Computed values

formula	symmetry	system	theory	remark	result
ordered Cd₀.₇₅Zn₀.₂₅S	Cc, No. 9	neutral V_Zn, 32-site supercell	PBEsol	doubtful	total spin magnetic moment of the cell 0.154 μB; maximum local spin moment 0.032 μB
titanium(IV) oxide-II	Pbcn, No. 60	Co_Ti, 12.5% Co doping	r2SCAN	doubtful: the run may have ended in a false, metastable or unconverged electronic or spin state	total spin magnetic moment of the cell 5 μB; maximum local spin moment 3.153 μB
AgCu2PS4	Pmn21	Mn substituting for P, 1 in 4	PBEsol	-	total spin magnetic moment of the cell 2 μB; maximum local spin moment 1.798 μB
rhombohedral sodium azide	-	O_N (4-fold site), on 1 of 39 sublattice sites	B1WC	-	total spin magnetic moment of the cell 1 μB; maximum local spin moment 0.372 μB
open-framework elemental silicon (Si24)	-	Re_Si (site 2 of 3), on 1 of 36 sublattice sites	r2SCAN	-	total spin magnetic moment of the cell 1 μB; maximum local spin moment 0.622 μB
pyrite-type SiN₂	-	Cu_Si, on 1 of 8 sublattice sites	PBEsol	-	total spin magnetic moment of the cell 1 μB; maximum local spin moment 0.377 μB
Ba₂MgB₂S₆	C2/m, No. 12	neutral V_B, 33-site supercell	AM05	-	total spin magnetic moment of the cell 1 μB; maximum local spin moment 0.166 μB
FeF2	Pa-3	Cu substituting for Fe, 1 in 16	r2SCAN	-	total spin magnetic moment of the cell 61 μB; maximum local spin moment 3.642 μB
Cd5HgSeTe5	P3m1	neutral Cd vacancy (site 4 of 5), 36-atom cell	PBEsol	doubtful	total spin magnetic moment of the cell 0.336 μB; maximum local spin moment 0.031 μB
AgCuHgSnS₄	I-4, No. 82	Mn_Cu, on 1 of 8 sublattice sites	r2SCAN	doubtful: the moment doesn't fit the electron count, so bands are partly filled on this k-mesh	total spin magnetic moment of the cell 4.75 μB; maximum local spin moment 4.294 μB
zeta-niobia	-	Ca_Nb, on 1 of 8 sublattice sites	PBEsol	-	total spin magnetic moment of the cell 3 μB; maximum local spin moment 0.736 μB
delafossite LaCuO2	R-3m	Cd substituting for La, 1 in 8	LDA	-	total spin magnetic moment of the cell 0.988 μB; maximum local spin moment 0.087 μB
Zn2AlNO2	Cmc21	Cu substituting for Zn, 1 in 12	PBEsol	-	total spin magnetic moment of the cell 1 μB; maximum local spin moment 0.497 μB
HfSn₃S₅Se₃	Pm, No. 6	Bi_Sn (site 2 of 3), on 1 of 9 sublattice sites	r2SCAN+rVV10	doubtful	total spin magnetic moment of the cell 0.500 μB; maximum local spin moment 0.056 μB
FeIn2S4	I-42m	neutral S interstitial, 35-atom cell	r2SCAN	-	total spin magnetic moment of the cell 20 μB; maximum local spin moment 3.381 μB
GaNbO₄ (gallium orthoniobate)	I4₁md, No. 109	neutral V_Ga, 36-site supercell	r2SCAN	-	total spin magnetic moment of the cell 3 μB; maximum local spin moment 0.769 μB
LiBa₄Ta₃O₁₂	Im-3m, No. 229	neutral V_O (5-fold site), 40-site supercell	HSE06	doubtful	total spin magnetic moment of the cell 2 μB
Be₃ZnTe₄	P-43m, No. 215	B_Be, 8.33% B doping	HISS	-	total spin magnetic moment of the cell 1 μB; maximum local spin moment 0.281 μB
Ag₃PSe₄	Pmn2₁, No. 31	Cr_Ag (site 2 of 2), on 1 of 12 sublattice sites	r2SCAN+rVV10	-	total spin magnetic moment of the cell 5 μB; maximum local spin moment 3.921 μB
Mg₂Zn₅S₇	R3m, No. 160	neutral V_Zn (site 1 of 5), 42-site supercell	r2SCAN+D4	-	total spin magnetic moment of the cell 1.991 μB; maximum local spin moment 0.366 μB
α-tellurium(IV) oxide	P4₁2₁2, No. 92	Mo_Te, 25% Mo doping	PBEsol+SOC	-	total spin magnetic moment of the cell 1.99 μB; maximum local spin moment 1.509 μB; maximum magnitude of the site-projected orbital moment 0.069 μB
CuCrO₂ (copper(I) chromite)	Cmcm, No. 63	Cd_Cu, on 1 of 8 sublattice sites	WC	doubtful	total spin magnetic moment of the cell 0.011 μB; maximum local spin moment 2.624 μB
SrO₂ (strontium dioxide)	Cmcm, No. 63	K_Sr, on 1 of 12 sublattice sites	PBEsol	doubtful: the moment doesn't fit the electron count, so bands are partly filled on this k-mesh	total spin magnetic moment of the cell 0.776 μB; maximum local spin moment 0.097 μB
FePd₉Sn₂	P4/mmm, No. 123	neutral Hᵢ, 24-site supercell	HSE06	-	total spin magnetic moment of the cell 8.863 μB; maximum local spin moment 3.878 μB